Crystal & Space group & Case & Theory & Remark & Result \\
\hline
ScZrP$_{2}$ & R$\bar{3}$m & (11$\bar{2}$0) facet, 7.4 Å thick & DFT-HSE06 & doubtful & density of states within about 0.2 eV of the Fermi energy 0.372 states/eV per atom \\
Pd7Al3 & C2/m & - & DFT-PBEsol & - & density of states within about 0.2 eV of the Fermi energy 0.304 states/eV per atom; VRH shear modulus G 64.30 GPa; E$_{Hill}$ 172.7 GPa; Poisson's ratio from the Hill-averaged bulk and shear moduli 0.343; isotropic aggregate V$_{P}$ 5.277 km s⁻¹; v$_{t}$ (polycrystal) 2.580 km s⁻¹ \\
LiCe$_{2}$O$_{3}$H & Immm & (100) facet, 3.4 Å thick & DFT-PBEsol & - & density of states within about 0.2 eV of the Fermi energy 1.600 states/eV per atom; spin polarization near the Fermi level 97.92 %; largest on-site spin moment 0.738 μ_B \\
ScHfRhCo & F$\bar{4}$3m & (110) facet, 11.2 Å thick & optB86b-vdW & - & density of states within about 0.2 eV of the Fermi energy 0.621 states/eV per atom; spin polarization near the Fermi level -1.98 %; largest on-site spin moment 0.186 μ_B \\
MnP-type WP & - & (010) facet, 8.1 Å thick & DFT-r2SCAN & - & density of states within about 0.2 eV of the Fermi energy 0.585 states/eV per atom \\
Zr5In & Cmmm & (100) surface, 8.8 Å film & DFT-PBEsol & - & density of states within about 0.2 eV of the Fermi energy 1.416 states/eV per atom \\
Ni$_{2}$SnAs & Pmmn & - & DFT-PBEsol & - & density of states within about 0.2 eV of the Fermi energy 0.545 states/eV per atom; VRH shear modulus G 50.86 GPa; E$_{Hill}$ 136.3 GPa; Poisson's ratio from the Hill-averaged bulk and shear moduli 0.340; isotropic aggregate V$_{P}$ 4.967 km s⁻¹; v$_{t}$ (polycrystal) 2.445 km s⁻¹ \\
PdNiCu$_{4}$ & - & slab model of the (110) surface, film thickness ~9 Å & vdW-DF & - & density of states within about 0.2 eV of the Fermi energy 0.489 states/eV per atom \\
MgRuO$_{4}$ & - & slab model of the (001) surface, about 10 Å thick, orientation given in the ordered crystal's axes, with selenium in place of the outermost oxygen & DFT-r2SCAN & doubtful: the cells may be in different spin or electronic states, so their differences needn't come from the stated change & density of states within about 0.2 eV of the Fermi energy 0.264 states/eV per atom \\
Sn2HgS3 & I4/mmm & (100) surface, 5.9 Å film & r²SCAN+SOC & - & density of states within about 0.2 eV of the Fermi energy 0.356 states/eV per atom \\
TaMo$_{2}$C & P6$_{3}$/mmc & (11$\bar{2}$0) facet, 7.5 Å thick & DFT-r2SCAN & - & density of states within about 0.2 eV of the Fermi energy 0.757 states/eV per atom \\
ScGeTe & P4/nmm & (100) facet, 17.2 Å thick & r²SCAN+SOC & - & density of states within about 0.2 eV of the Fermi energy 0.442 states/eV per atom \\
SrMgAg & P4/nmm & (100) facet, 11.3 Å thick & DFT-PBEsol & - & density of states within about 0.2 eV of the Fermi energy 0.627 states/eV per atom \\
Ca5Pd4Ag & P4/mmm & (110) surface, 9.9 Å film & DFT-HSE06 & - & density of states within about 0.2 eV of the Fermi energy 0.310 states/eV per atom \\
Mn$_{2}$AlSi & I4/mmm & (100) facet, 3.7 Å thick & DFT-r2SCAN & doubtful & density of states within about 0.2 eV of the Fermi energy 0.512 states/eV per atom; spin polarization near the Fermi level -67.52 % \\
NbPtSi & Pnma & (001) facet, 11.0 Å thick & DFT (LDA) & - & density of states within about 0.2 eV of the Fermi energy 0.679 states/eV per atom \\
LaRhAl$_{2}$ & - & slab model of the (001) surface, about 11 Å thick, orientation given in the ordered crystal's axes, with indium in place of the outermost aluminum & DFT-PBEsol & - & density of states within about 0.2 eV of the Fermi energy 0.726 states/eV per atom \\
Ba6PN2 & C2/m & (010) surface, 8.2 Å film & DFT-PBEsol & - & density of states within about 0.2 eV of the Fermi energy 0.400 states/eV per atom \\
ordered Ta$_{0.2}$Nb$_{0.8}$Mn & P4/mmm & (101) facet, 8.9 Å thick & DFT-r2SCAN & - & density of states within about 0.2 eV of the Fermi energy 0.650 states/eV per atom \\
Sc$_{3}$Ni$_{2}$Ga & P4/mmm & (110) facet, 4.5 Å thick & DFT-PBEsol & doubtful & density of states within about 0.2 eV of the Fermi energy 0.874 states/eV per atom \\
Sc$_{3}$GeN & P4/mbm & (101) facet, 7.1 Å thick & DFT-r2SCAN & - & density of states within about 0.2 eV of the Fermi energy 0.754 states/eV per atom \\
ZrPd$_{2}$In & - & slab model of the (110) surface, thickness ~7 Å, Pb replacing the outermost In atoms & DFT-HSE06 & doubtful & density of states within about 0.2 eV of the Fermi energy 0.312 states/eV per atom \\
MgRuGa & I4mm & (110) facet, 6.7 Å thick & DFT-HSE06 & - & density of states within about 0.2 eV of the Fermi energy 0.383 states/eV per atom \\
Mn$_{2}$FeAl$_{3}$ & P4/mmm & (110) facet, 6.0 Å thick & DFT-r2SCAN & - & density of states within about 0.2 eV of the Fermi energy 0.506 states/eV per atom; spin polarization near the Fermi level -35.74 %; largest on-site spin moment 3.471 μ_B \\
CrB-type YSi & - & (001) facet, 11.4 Å thick & DFT (LDA) & - & density of states within about 0.2 eV of the Fermi energy 0.578 states/eV per atom \\
MgLaPdSi2 & I-4m2 & (100) surface, 12.5 Å film & DFT-r2SCAN & doubtful & density of states within about 0.2 eV of the Fermi energy 0.325 states/eV per atom \\
VMo & Fd-3m & (311) surface, 11.0 Å film & DFT-HSE06 & - & density of states within about 0.2 eV of the Fermi energy 0.570 states/eV per atom \\
Y$_{2}$RhGa$_{3}$ & P6$_{3}$/mmc & (10$\bar{1}$0) facet, 14.2 Å thick & DFT-r2SCAN & - & density of states within about 0.2 eV of the Fermi energy 0.432 states/eV per atom \\
TiAuZn$_{2}$ & F$\bar{4}$3m & - & DFT-HSE06 & - & density of states within about 0.2 eV of the Fermi energy 0.380 states/eV per atom; average band velocity magnitude at E$_{F}$ 5.309 10⁵ m/s \\
MoCu & P4/mmm & (110) facet, 5.4 Å thick & MS1 & - & density of states within about 0.2 eV of the Fermi energy 1.448 states/eV per atom \\
BaSr2RhO5 & Immm & (010) surface, 8.9 Å film & r²SCAN+D3(BJ)-ATM & - & density of states within about 0.2 eV of the Fermi energy 0.148 states/eV per atom; spin polarization near the Fermi level -95.30 %; largest on-site spin moment 0.705 μ_B \\
Nb2CuSi2 & Immm & (010) surface, 12.9 Å film & r²SCAN+SOC & - & density of states within about 0.2 eV of the Fermi energy 0.542 states/eV per atom \\